Compound & Symmetry & Theory & Average in-plane hole effective mass (r2SCAN) [m₀] \\
\hline
LuTeCl & #63 & derived from a calculation of effective masses (r2SCAN on HSE06+D3's structure, without spin-orbit coupling) & 0.28 \\
Hf$_2$N$_2$IBr & #25 & derived from a calculation of effective masses (r2SCAN on HSE06+D3's structure, without spin-orbit coupling) & 0.35 \\
ScSeBr & #59 & derived from a calculation of effective masses (r2SCAN on HSE06+D3's structure, without spin-orbit coupling) & 0.39 \\